DFT results

According to PBE0-D3(BJ)//ωB97X-D3(BJ), gaseous MoOI2 (name: diiodooxomolybdenum) (remark: the singlet is spin-contaminated, so the true gap is probably about twice this) has an electronic energy of the singlet relative to the triplet of 0.29 eV.
At the HISS level, an oxygen divacancy in β-Ga2O3 (on O bonded to 3 Ga at 1.91 Å on average and O bonded to 4 Ga at 2.01 Å on average, magnetization 1 μB per cell at charge +3 and 0 μB per cell at charge +2, not the lowest-energy form at charge +2) (remark: one charge is never the lowest (negative U); the pair isn't bound at some charges; such values missed their lab check) shows an emission width at 0 K (electron capture at charge +3) of 0.47 eV.
According to r2SCAN ΔSCF on HSE06 geometries, an O atom (bonded to 1 H at 0.98 Å, 1 Al at 1.92 Å and 1 Zn at 2.07 Å; bonded to the added H; 0.1 Å into the amorphous InGaZn4O7 from the interface) at C on O's site with added H (charge +4; spin moment 1 μB; 1.6 Å into the amorphous InGaZn4O7 from the interface) in a stack of amorphous Al2O3 on amorphous InGaZn4O7 (remark: atoms' shifts narrowly missed their lab check; one small model of the interface; the mean of any spin-split line; includes a wider rearrangement of the stack; a lower structure may be missing) has a core-level O 1s binding-energy shift (relative to the same atom without the defect) of 2.21 eV.
According to ωB97M-V//ωB97X-D3(BJ), the gas-phase ion-pair formation e⁻ + GeMe2I2 → GeMe2I⁺ + I⁻ + e⁻ (remark: not checked against measurements) has a thermochemical threshold energy at 0 K of 6.67 eV.